rev-vdW-DF2 run on outward hopping of atomic O at the Ru(10-10) facet, the most weakly bound atom of an adsorbed layer of 10.1 O atoms/nm² (7 per cell), with the others left on the surface, from its most stable site 2.15 to 4.3 Å deep to that up to 2.15 Å deep (remark: not checked against measurements; metastable, as a structure with another adatom moved lies lower; the saddle leads to a state with another adatom moved; not the effective barrier, as the route passes a lower minimum that would trap the atom) finished: transition-state energy relative to the initial state, excluding zero-point energy = 1.38 eV
rev-vdW-DF2 run on inward diffusion of N at the Cu(100) surface, the most weakly bound atom of an adsorbed layer of 5.1 N atoms/nm² (3 per cell), with the others left on the surface, from its most stable site up to 2.15 Å deep to that 2.15 to 4.3 Å deep (remark: not checked against measurements; not the effective barrier, as the route passes a lower minimum that would trap the atom) finished: transition-state energy relative to the initial state, excluding zero-point energy = 1.20 eV
RPBE on rescaled rev-vdW-DF2 geometries run on B in-diffusion at the N-terminated ε-TaN(10-11) surface, 1.2 B atoms/nm², from its most stable site on the surface to that up to 2.15 Å deep (remark: not checked against measurements; a lower route may have been missed; the saddle leads to a state with a displaced host atom; not the effective barrier, as the route passes a lower minimum that would trap the atom) finished: transition-state energy relative to the initial state, excluding zero-point energy = 2.36 eV
BEEF-vdW on rescaled rev-vdW-DF2 geometries run on inward diffusion of O at the Al/Ir-terminated IrAl(110) surface, the most weakly bound atom of an adsorbed layer of 5.9 O atoms/nm² (3 per cell), with the others left on the surface, from its most stable site up to 2.15 Å deep to that 2.15 to 4.3 Å deep (remark: not checked against measurements; metastable, as a structure with another adatom moved lies lower; the saddle leads to a state with another adatom moved; not the effective barrier, as the route passes a lower minimum that would trap the atom) finished: transition-state energy relative to the initial state, excluding zero-point energy = 1.72 eV
r2SCAN+rVV10 on rescaled rev-vdW-DF2 geometries run on P in-diffusion at the Al-terminated (110) surface of γ-TiAl, indices of the four-atom cell, 1.5 P atoms/nm², from its most stable site up to 2.15 Å deep to that 2.15 to 5 Å deep (remark: not checked against measurements; the slab may have a lower magnetic state; a whole plane shifted sideways, so it may depend on the slab's size; not the effective barrier, as the route passes a lower minimum that would trap the atom) finished: transition-state energy relative to the initial state, excluding zero-point energy = 2.31 eV
rev-vdW-DF2 run on migration of the O atom deeper into Pd at its (111) surface, the most weakly bound atom of an adsorbed layer of 10.1 O atoms/nm² (6 per cell), with the others left on the surface, from its most stable site up to 2.15 Å deep to that 2.15 to 4.3 Å deep (remark: not checked against measurements; a host atom moved far off its site; metastable, as a structure with a displaced host atom lies lower; the saddle leads to a state with another adatom moved; not the effective barrier, as the route passes a lower minimum that would trap the atom) finished: transition-state energy relative to the initial state, excluding zero-point energy = 1.39 eV
rev-vdW-DF2 run on inward S diffusion step at the RuAl(110) surface terminated by Al and Ru, 1.3 S atoms/nm², from its most stable site up to 2.15 Å deep to that 2.15 to 4.3 Å deep (remark: not checked against measurements; metastable, as a structure with a displaced host atom lies over 1 eV lower; the saddle leads to a state with a displaced host atom; not the effective barrier, as the route passes a lower minimum that would trap the atom) finished: transition-state energy relative to the initial state, excluding zero-point energy = 0.07 eV
RPBE on rescaled rev-vdW-DF2 geometries run on outward transport of nitrogen atoms at the ZrSi2 (021) facet terminated by silicon, axes c < a < b, the most weakly bound atom of an adsorbed layer of 9.8 N atoms/nm² (6 per cell), with the others left on the surface, from its most stable site up to 2.58 Å deep to that on the surface (remark: not checked against measurements; the layer reconstructs the surface, and other reconstructions may be lower; metastable, as a structure with one of the layer's atoms under the surface lies lower; not the effective barrier, as the route passes a lower minimum that would trap the atom) finished: transition-state energy relative to the initial state, excluding zero-point energy = 0.28 eV
RPBE on rescaled rev-vdW-DF2 geometries run on inward diffusion of O at the TiN(100) surface, 1.4 O atoms/nm², from its most stable site up to 2.15 Å deep to that 2.15 to 4.3 Å deep (remark: not checked against measurements; a host atom moved far off its site; not the effective barrier, as the route passes a lower minimum that would trap the atom) finished: transition-state energy relative to the initial state, excluding zero-point energy = 3.29 eV
r2SCAN+rVV10 on rescaled rev-vdW-DF2 geometries run on outward diffusion of P at the Mo(111) surface, 1.9 P atoms/nm², from its most stable site 2.15 to 4.3 Å deep to that on the surface (remark: not checked against measurements; run without spin, though it may be magnetic; metastable, as a structure with a displaced host atom lies over 1 eV lower; the saddle leads to a state with a displaced host atom; not the effective barrier, as the route passes a lower minimum that would trap the atom) finished: transition-state energy relative to the initial state, excluding zero-point energy = 0.19 eV
BEEF-vdW on rescaled rev-vdW-DF2 geometries run on outward C diffusion step at the NiSi(010) surface terminated by Ni and Si, axes b < a < c, 1.7 C atoms/nm², from its most stable site 2.15 to 4.3 Å deep to that up to 2.15 Å deep (remark: not checked against measurements; metastable, as a structure with a displaced host atom lies lower; the saddle leads to a state with a displaced host atom; not the effective barrier, as the route passes a lower minimum that would trap the atom) finished: transition-state energy relative to the initial state, excluding zero-point energy = 0.33 eV
rev-vdW-DF2 run on migration of the C atom deeper into W at its (100) surface, 1.2 C atoms/nm², from its most stable site up to 2.15 Å deep to that 2.15 to 4.3 Å deep (remark: not checked against measurements; not the effective barrier, as the route passes a lower minimum that would trap the atom) finished: transition-state energy relative to the initial state, excluding zero-point energy = 2.64 eV
RPBE on rescaled rev-vdW-DF2 geometries run on inward Cl diffusion step at the CoSi2(110) surface terminated by Co and Si, 1.2 Cl atoms/nm², from its most stable site up to 2.15 Å deep to that 2.15 to 4.3 Å deep (remark: not checked against measurements; metastable, as a structure with a displaced host atom lies over 1 eV lower; a lower route may have been missed; the saddle leads to a state with a displaced host atom; not the effective barrier, as the route passes a lower minimum that would trap the atom) finished: transition-state energy relative to the initial state, excluding zero-point energy = -0.01 eV